Computed values

Calculations on gaseous P(CF3)2 (name: bis(trifluoromethyl)phosphorus) with ωB97X-D3(BJ) yield a center–ligand internuclear distance R(P–C) of 1.890 Å and a ∠C–P–C of 97 degrees.

Calculations on gaseous PMe2F with PBE0-D3(BJ) yield an interatomic distance between the central phosphorus atom and the carbon atom of the ligand of 1.826 Å, an interatomic distance between the central phosphorus atom and the fluorine atom of the ligand of 1.620 Å, an IAO atomic charge at the P centre of 0.91 e and an atoms-in-molecules (AIM) charge of the central P atom of 1.86 e.